Simulation summary

r²SCAN+rVV10 gives SnSr5Te6 (space group No. 12) a specific heat at constant volume at 298 K of 0.222 J/(g K).